Computed values

We ran PBE0-D3(BJ) on r2SCAN+rVV10 geometries on the reaction Si-O + NH3 → Si-NH2 + H-O of one molecule with one Si-O bond in Zn2SiO4 with an amorphous structure (local environment of one typical 1.61 Å bond: 4 O around the attacked Si, 1 Si and 2 Zn around the leaving O, whose remaining bonds make 108° and 143° with that bond) (remark: a learned potential made the glass; the attacked bond doesn't fully break) and found that its theoretical E_g (Γ point, TS) is 4.54 eV and its theoretical Γ-point band gap of the product supercell is 4.77 eV.

When Nb substituting for La in rhombohedral lanthanum aluminate in R-3c, #167 is calculated with DFT-HSE06 (remark: a charge may not be stable), the lowest charge state that is stable is -2 e.

When the oxo-transfer reaction IrH(CO)3 + N2O → IrH(O)(CO)3 + N2 in the gas phase is calculated with ωB97M-V on a saddle from the learned potential OrbMol-v2 (remark: not checked against measurements; DFT didn't confirm this saddle), the relative electronic energy ΔE of the singlet TS (separated reactants as zero) is 197.9 kJ mol⁻¹.

We ran HISS on Mn substituting for Ti in anatase titanium dioxide (total magnetic moment 3 μB for q = 0 and 4 μB for q = -1) (remark: the host also self-traps holes; such barriers missed their lab check, and real ones can be far lower) and found that its classical hole trapping barrier from configuration-coordinate potential energy curves, defect charge -1 before capture is 0.38 eV and its non-radiative hole-capture barrier by Marcus theory, starting from charge state -1 is 0.29 eV.